formula, system, theory, remark, result
"isolated Ni_ad on Mo(110) (biaxial tension, ε = 3%)", -, r2SCAN+rVV10, not checked against measurements, hopping diffusion barrier E_hop along the lowest-barrier direction 0.411 eV
NiCl adsorbed on Si-terminated NiSi2(111) precovered with 15.6 Ni per nm², 1.15 nm² cell, RPBE//rev-vdW-DF2, the same calculation in rev-vdW-DF2 missed its lab check on clean surfaces, formation energy referenced to solid Ni and gas-phase HCl and H₂ -0.68 eV; change in E_ads with respect to the pristine surface (positive = less strongly bound) 0.47 eV
reaction Ti(CH3)Cl3* → TiCl3* + CH3* on Al-terminated γ-TiAl(110) precovered with 3.7 CH3CH(CH2)CH3 per nm², 1.37 nm² surface supercell, r2SCAN+rVV10//rev-vdW-DF2, "the same calculation in rev-vdW-DF2 missed its lab check on clean surfaces' barriers; the saddle has no imaginary mode on a rigid slab; the layer rearranges into a higher form than its reference, and a lower one may exist; may include a further rebuilding of the surface; any barrier to entering the layer is left out; the slab's lower magnetic state isn't used", transition-state energy referenced to the vapour-phase reactant 0.15 eV
amorphous In-Ga-Zn oxide (In:Ga:Zn = 1:4:1), "Ga atom (with a share of the trapped electrons; neighbours O at 1.91, 1.98 and 2.02 Å; nearest metal Ga at 2.65 Å; 1.55 Å from the defect) at an O vacancy holding one H (charge -1; as H on metal; the missing O was bonded to 2 Ga and 1 Zn; nearest metals Ga at 1.5 Å, Ga at 1.5 Å, Zn at 2.1 Å, Zn at 3.5 Å and Zn at 3.6 Å)", LAK on r2SCAN geometries, "such values missed their lab check; a learned potential made the glass; metals trap two of the electrons, and in HSE06 such forms are almost never as stable as charge +1", ⁷¹Ga C_Q -29.3 MHz; η_Q 0.21